DFT results

According to r²SCAN, Ca5Au4Zn (P4/mmm, No. 123) has an E_f of -0.69 eV per atom.
At the r²SCAN level, GdSc3(BO3)4 (P-1, No. 2) shows an E_f of -3.26 eV per atom.
According to r²SCAN, Sc2HfNb3N6 (C2/m, No. 12) has an E_f of -1.69 eV per atom.
At the r²SCAN level, EuAgIn (Imm2, No. 44) shows an E_f of -0.47 eV per atom.
According to r²SCAN, CaNi2Si (Cmcm, No. 63) has an E_f of -0.51 eV per atom.
At the r²SCAN level, Mg6Au5Sn (Immm, No. 71) shows an E_f of -0.51 eV per atom.
At the r²SCAN level, Ba8IrPdAu2 (P2/m, No. 10) shows an E_f of -0.47 eV per atom.
At the r2SCAN+rVV10 level, Ba6Sb2I3Br (C2/m, No. 12) shows an E_f of -1.69 eV per atom.
At the r2SCAN+rVV10 level, PrTbH2Br4 (P-6m2, No. 187) shows an E_f of -1.76 eV per atom.
At the r²SCAN level, SrCa3Ru4O12 (Pm, No. 6) shows an E_f of -2.06 eV per atom.
At the r²SCAN level, NaAgOsCl6 (P-31c) shows an E_f of -0.94 eV per atom.
At the r²SCAN level, NaTaS6 (Cc, No. 9) shows an E_f of -0.76 eV per atom.
At the r²SCAN level, Ra2UO2(PO4)2 (C2/m, No. 12) shows an E_f of -3.08 eV per atom.
According to r²SCAN, W2CuAl5 (P4/mmm, No. 123) has an E_f of -0.17 eV per atom.
According to r²SCAN, YSc3Ga4 (P4/mmm, No. 123) has an E_f of -0.62 eV per atom.
At the r²SCAN level, EuTl3 (P6_3/mmc, No. 194) shows an E_f of -0.33 eV per atom.
At the r²SCAN level, TiCu4In (F-43m, No. 216) shows an E_f of -0.09 eV per atom.
At the r²SCAN level, Ca3Pt8Ga (R3m) shows an E_f of -0.85 eV per atom.
According to r²SCAN, La3ZnGa3 (C2/m, No. 12) has an E_f of -0.65 eV per atom.
According to r²SCAN, Pd12AuBi3 (P4/mmm) has an E_f of -0.21 eV per atom.
According to r2SCAN+U, Bi2V3(PO4)6 (P1) has an E_f of -2.30 eV per atom.
At the r²SCAN level, Ca8Ag2Al (C2/m, No. 12) shows an E_f of -0.12 eV per atom.
According to r²SCAN, Mg2Zr3Ag2 (Cmmm) has an E_f of -0.05 eV per atom.
At the r2SCAN+rVV10 level, SnGeSe4 (P-42c, No. 112) shows an E_f of -0.33 eV per atom.